The ligand transfer F* + Hacac → acac* + HF, which hands acac to a top Mg atom (originally bonded to 5 F) on (110) MgF₂ (simulation cell with a 1.58 nm² cross-section parallel to the surface) was studied in r²SCAN+rVV10 (remark: the product has a lower form), where its length of the newly formed O-Mg bond in the product equals 1.91 angstrom.